With r²SCAN, we obtain for a (010) slab of CMo2S2 (space group Cmcm) an E_vac − EF of 5.33 eV. Calculations on a (3-2-12) slab of As6Ga28NP21 (space group R3) with r²SCAN yield a surface energy of 0.86 J m-2. Calculations on SrAg4PbBi2Cr16O56 (space group I4) with r²SCAN yield a magnetic moment per atom of 0.00 μ_B/atom. With r²SCAN, we obtain for Nb3Co2Au3 (space group P4mm) (remark: the magnetic order is undecided) a magnetic moment per atom of 0.39 μ_B/atom. Calculations on AlGaSb2 (space group R3m) with r2SCAN+rVV10 yield a calculated density of 4.90 g/cc, a signed distance to the hull of all other phases (positive above) of 3 meV atom⁻¹ and a cohesive energy of 3.31 eV/atom. Calculations on a (001) slab of O7Si3Tl2 (space group P-421m) with r²SCAN yield a H2O adsorption energy of -0.59 eV. Calculations on CaHf3N5Sc (space group P63mc) with r²SCAN yield a magnetic moment per atom of 0.00 μ_B/atom. Calculations on Ge4O32RhSbSn10 (space group Cm) with HSE06 yield a theoretical bandgap energy of 1.71 eV. Calculations on CrO5Sr3 (space group P4/ncc) with r²SCAN yield a modulus of rigidity (G) of 41 GPa and a Young's modulus of elasticity of 100 GPa. With r2SCAN+rVV10, we obtain for Be3Se2Te (space group Imm2) a magnetic moment per atom of 0.00 μ_B/atom. Calculations on MnCo3Si6 (space group P-3m1) with r²SCAN yield a bulk modulus B of 219 GPa. Calculations on Cu2ScZr2 (space group I4/mmm) with PBEsol yield a modulus of rigidity (G) of 40 GPa and a Young's modulus of elasticity of 107 GPa.